m-HfO₂, point defect P_O, at the O site with 3 Hf neighbors (average distance 2.08 Å), spin moment 0 μB in the +3 charge state and 1 μB in the +2 charge state, with the +3 charge state in a metastable structure by DFT-HSE06 (remark: it has rearranged away from the named sites; one charge is never the lowest (negative U)) → mass-weighted lattice relaxation ΔQ between the +3 and +2 charge states 5.39 amu^½ Å, largest single-atom relaxation between charge states +3 and +2 0.63 Å